crystal, space group, measured, theory, E_f [eV atom⁻¹]
tetragonal NiTaO4, I-4m2, -, vdW-DF-cx, -2.12
cubic ZrRhPdAl, F-43m, -, PET-MAD-S 1.6 (machine-learned potential), -0.90
orthorhombic Sr2Al3Ge, Pmm2, -, MS-B86bl, -0.36
orthorhombic Y2InGaN4, Amm2, -, PET-MAD-S 1.6 (machine-learned potential), -0.92
rhombohedral InAu2Sb, R-3m, -, PBEsol, -0.08
hexagonal WSi2C3, P63mc, -, HSE06, 0.14
monoclinic NbPt, P2/m, -, AM05, -0.65
CsHSe, I4mm, CsHSe (Pm-3m): formation enthalpy -36.7 kcal/mol (298 K), rev-vdW-DF2, -0.70